Formula & System & Method & E$_B$(Ir 4f7/2) (E$_F$ = 0, calibrated to one experimental line) [eV] & Ir 4f7/2 binding energy shift relative to the substrate peak [eV] \\
\hline
Ir(111)-(2×2) with 0.25 ML of O in fcc sites & surface Ir atom (bonded to 9 Ir, and to O of the adsorbate; 1.2 Å below the adsorbate-free surface's top heavy atom) beside intact adsorbed iPrOH, coverage = 0.98/nm2 & PBEsol ΔSCF on r2SCAN+rVV10 geometries & 60.50 & -0.30 \\